{"compound": "Ca2Nb4IrPt3", "space_group": "No. 38", "method": "BEEF-vdW", "remark": "doubtful: it relaxed to a cell whose proportions differ from the given one's by over 8%", "heat of formation [eV per atom]": -0.35}
{"compound": "W5RuIr4", "space_group": "P4/mmm", "method": "r2SCAN+D3(BJ)-ATM+SOC", "remark": "doubtful: it includes the strain energy of another functional's geometry", "heat of formation [eV per atom]": -0.20}